Compound & Symmetry & Functional & Result \\
\hline
Sc2Rh2Ga3 & C2/m & r²SCAN & elastic constant (C44) 81.1 GPa; elastic constant (C55) 64.1 GPa; elastic constant (C66) 32.1 GPa; elastic constant (C15) 5.1 GPa; elastic constant (C25) -9.2 GPa; elastic constant (C35) 29.5 GPa \\
Ge1 Ni1 Si1 Zr2 & C2/m & r²SCAN & elastic constant (C46) 11.3 GPa \\
AgGa5Te8 & P-42m & r²SCAN+rVV10 & elastic constant (C11) 55.2 GPa; elastic constant (C12) 34.8 GPa; elastic constant (C13) 24.4 GPa; elastic constant (C33) 47.5 GPa; elastic constant (C44) 20.5 GPa; elastic constant (C66) 32.7 GPa \\
F7 Hf1 Y1 & P21 & r²SCAN & elastic constant (C46) 3.9 GPa \\